HfZrS2Se2 (Cm, #8), ultrathin sheet, 3-layer-thick film | rVV10 | ionization potential 5.95 eV
VSi2O6 (C2/c, #15), (001) surface plane, 5.0 Å thick | r²SCAN+rVV10 | ionization potential 5.97 eV
CdHfF6 (Fm-3m), (001) surface, 4.2 Å film | PBEsol | ionization potential 9.08 eV
BiAsSe (Pnma, #62), (110) surface plane, 5.2 Å thick | r2SCAN | ionization potential 4.43 eV
Fr2ThI6 (P-3m1, #164), (10-10) surface plane, 14.5 Å thick | r2SCAN | ionization potential 5.83 eV
MgMn2O8 (P-3m1, #164), ultrathin sheet, 3-layer-thick film | mTASK | ionization potential 8.86 eV
In2GaAsSb2 (I-4m2, #119), (100) surface plane, 6.6 Å thick | r²SCAN+D3(BJ) | ionization potential 4.77 eV
Ga4AlAsSb4 (Cm, #8), (010) surface plane, 4.3 Å thick | r2SCAN | ionization potential 5.18 eV